{"compound": "Ta3V3N10", "space_group": "Amm2", "method": "LAK", "mean atomic volume [A^3/atom]": 12.1}
{"compound": "Ir3PtZr2Si4", "space_group": "P-4m2, tetragonal", "method": "AM05", "mean atomic volume [A^3/atom]": 15.6}
{"compound": "ordered In0.25Ga0.75P", "space_group": "P3m1, trigonal", "system": "-3% biaxial strain in the (10-10) plane", "method": "GFN1-xTB (tight binding)", "mean atomic volume [A^3/atom]": 22.3}
{"compound": "V2Ni2Au2O11", "space_group": "C2/m, monoclinic", "method": "PBE+U", "mean atomic volume [A^3/atom]": 12.5}